First-principles data

formula; symmetry; case; theory; remark; result
wurtzite-derived MgGeN2; -; substitutional manganese on the germanium site, site fraction 1/8; HSE06; -; "calculated ε(lowest unoccupied) − ε(highest occupied) 1.857 eV; total spin moment ms of the cell 3 μ_B; maximum spin magnetic moment on a single atom 2.936 μ_B"
sodium bismuth fluoride (NaBiF6); R-3; -; HSE06; -; calculated ε(lowest unoccupied) − ε(highest occupied) 5.368 eV
Li3HTeO4; P2_1/m; neutral tellurium-site vacancy, cell size N_atoms = 36; LDA; -; calculated ε(lowest unoccupied) − ε(highest occupied) 0.202 eV
indium bismuth selenide (In2Bi2Se5); P-3m1; -; HSE06+D3(BJ); -; calculated ε(lowest unoccupied) − ε(highest occupied) 0.000 eV
ZnCu2GeTe4; I-4; substitutional lead on the germanium site, site fraction 1/4; HSE06; -; calculated ε(lowest unoccupied) − ε(highest occupied) 0.396 eV
In4PAsSb2; I-42m; neutral antisite arsenic on the antimony sublattice, cell size N_atoms = 32; AM05; -; calculated ε(lowest unoccupied) − ε(highest occupied) 0.000 eV
two-layer pseudowollastonite (CaSiO3); C2/c; substitutional vanadium on the silicon site (site 1 of 2), site fraction 1/6; PBEsol; -; calculated ε(lowest unoccupied) − ε(highest occupied) 0.954 eV
ilmenite-type ZnTiO3; R-3; V substituting for Zn, 12.5% V; r2SCAN50; -; "calculated ε(lowest unoccupied) − ε(highest occupied) 5.811 eV; total spin moment ms of the cell 3 μ_B; maximum spin magnetic moment on a single atom 2.445 μ_B"
Ga5InAs5Sb; Pm; neutral copper interstitial, cell size N_atoms = 24; PBEsol+D3; -; calculated ε(lowest unoccupied) − ε(highest occupied) 0.000 eV
Hf3TiS7Se; Cm; neutral S vacancy (site 3 of 7), 36-atom cell; HSE06+D3(BJ); -; "calculated ε(lowest unoccupied) − ε(highest occupied) 1.107 eV; total spin moment ms of the cell 2 μ_B; maximum spin magnetic moment on a single atom 0.731 μ_B"
β-GaS; -; substitutional vanadium on the sulfur site, site fraction 1/16; rVV10; doubtful: the moment doesn't fit the electron count, so bands are partly filled on this k-mesh; calculated ε(lowest unoccupied) − ε(highest occupied) 0.000 eV
barium vanadium oxide (BaV3O8); P2_1/m; substitutional fluorine on the oxygen site (site 3 of 6), site fraction 1/32; HSE12; -; "calculated ε(lowest unoccupied) − ε(highest occupied) 3.174 eV; total spin moment ms of the cell 5 μ_B; maximum spin magnetic moment on a single atom 0.778 μ_B"